## MnFe2Pd3 (Pmmm)
GGA-PBE results
net magnetic moment: 1.77 μB per atom